Formula, Symmetry, System, Functional, Remark, Result, experiment
CuMg5O6, C2, temperature: 300, "Boltzmann equation in PET-OMat, on a structure that the potential relaxed and DFT didn't", without scattering by spins, mean lattice thermal conductivity at 300 K by the Boltzmann equation in a learned potential 10.39 W/(m K); mean lattice thermal conductivity with one isotope of each element at 300 K by the Boltzmann equation in a learned potential 10.93 W/(m K), -
SrMnBiH(102) surface, "P4/nmm, tetragonal", -, r²SCAN, -, surface energy 0.5 J/m2, -
Cd2InPS2, Cmc21, temperature: 300, "Boltzmann equation in PET-MAD, on a structure that the potential relaxed and DFT didn't", -, "mean lattice thermal conductivity at 300 K by the Boltzmann equation in a learned potential 10.68 W/(m K); lattice thermal conductivity in its best direction at 300 K by the Boltzmann equation in a learned potential 12.45 W/(m K); lattice thermal conductivity in its worst direction at 300 K by the Boltzmann equation in a learned potential 8.69 W/(m K); ratio of the best direction's lattice thermal conductivity to the worst's at 300 K by the Boltzmann equation in a learned potential 1.43; mean lattice thermal conductivity with one isotope of each element at 300 K by the Boltzmann equation in a learned potential 10.96 W/(m K); mean width of the phonons, as a share of their frequency, at 300 K by the Boltzmann equation in a learned potential 0.80 %", -
CsTaWO6, "Ima2, orthorhombic", -, r²SCAN, -, bulk modulus 112 GPa, -
Zn3Se2Cl2, P-4m2, -, HSE, -, energy of formation -1.0 eV/atom, -
Al2Ge7Se(112) surface, "I-4m2, tetragonal", -, r²SCAN+rVV10, -, surface energy 1.1 J/m2, -
NiCu4Al5, "C2/m, monoclinic", -, r²SCAN, -, phonon-limited resistivity at 300 K 5 μΩ cm, -
zinc sulfide (ZnS), "P42/mnm, tetragonal", temperature: 300, HSE, -, lattice thermal conductivity along c at 300 K by the Boltzmann equation in HSE06 21.45 W/(m K), "ZnS (phase not stated): thermal conductivity 27 W/(m K) (polycrystal, CVD, multispectral grade)"
MgAs2Te4, R-3m, "temperature: 300, bands: hse06, carriers: electrons, doping: 19", perturbation theory (r²SCAN), -, "electronic permittivity, as AMSET was given it 23.6", -
BeGaNS, R3m, -, HSEsol, -, volume 12 Å³/atom, -
thallium metaborate (TlBO2), "R-3c, rhombohedral", -, r²SCAN, -, energy of formation -1.9 eV/atom, -
SrIn2As2(10-10) surface, "P63/mmc, hexagonal", -, r²SCAN+rVV10, -, work function 3.4 eV, -
NaSbTeO6, P321, "wavelength: 248, thickness: 2000, diameter: 80, bias: 5, gap: HSE06, bands: semilocal", AMSET (on r²SCAN's bands), -, mobility of electrons in the photodiode 99.2 cm²/(V s); mobility of holes in the photodiode 1.7 cm²/(V s), -
SrSiO3, P-1, -, HSE, -, calculated least direct gap 6.19 eV; calculated band gap with spin-orbit coupling 6.19 eV, -
Au2Al3, P-3m1, (01-11) surface, r²SCAN+rVV10, -, work function 4.4 eV, -
ordered Ga0.5Al0.5N, "R3m, rhombohedral", "temperature: 300, grain: 20", r²SCAN, -, lattice thermal conductivity in its best direction at 300 K by the Boltzmann equation in r2SCAN 149.59 W/(m K); mean lattice thermal conductivity with one isotope of each element at 300 K by the Boltzmann equation in r2SCAN 136.75 W/(m K); share of the heat-carrying phonons' scattering that is by four-phonon collisions at 300 K by the Boltzmann equation in r2SCAN 2.5 %; free path beyond which half of the heat is carried at 300 K by the Boltzmann equation in r2SCAN 192.4 nm; lattice thermal conductivity along a at 300 K by the Boltzmann equation in r2SCAN 149.59 W/(m K); lattice thermal conductivity along b at 300 K by the Boltzmann equation in r2SCAN 149.59 W/(m K), -
ZnAl2Zr7N11, "Cm, monoclinic", "wavelength: 555, thickness: 200", r²SCAN, -, yellowness b* -19; chroma C* 20; share of sunlight that a flat surface absorbs 61 %; transmittance of daylight through a film 200 nm thick 10 %; width of the hyperbolic range of photon energy 0.19 eV; contrast of the reflectance between polarisations at 555 nm 4 points, -
Sr9Y2O12, "P-3m1, trigonal", -, G0W0@r²SCAN, -, "calculated least direct gap by G0W0, before the exciton 5.77 eV", -
KY2AgO4, "P-3m1, trigonal", -, r²SCAN, -, net moment 0.0 μB/atom, -
TiTaO4, "Pc, monoclinic", -, r²SCAN+U, -, density 7.18 g/cm³; energy above competing phases -43 meV/atom, -
SiP, Cm, -, r²SCAN, -, net moment 0.0 μB/atom, -
GeAsTe3, R-3, "temperature: 600, bands: hse06, carriers: holes, doping: 19", "AMSET without the carriers' screening of phonons (r²SCAN's bands fitted to HSE06's, with spin-orbit coupling)", -, Seebeck coefficient with 10¹⁹ holes per cm³ at 600 K by AMSET 435 μV/K; peak power factor with holes at 600 K by AMSET 13.6 μW/(cm K²); peak power factor with holes at 600 K by AMSET along the best axis 13.9 μW/(cm K²); ratio of the best axis's peak power factor with holes at 600 K by AMSET to the worst axis's at that doping 1.0; peak figure of merit with holes at 600 K for an assumed lattice 0.61, -
Bi5V3O15, P1, -, r²SCAN+U, -, density 7.42 g/cm³; energy above competing phases 13 meV/atom, -
CdSiTe3, "P-31m, trigonal", -, r²SCAN+D4, -, net moment 0.0 μB/atom, -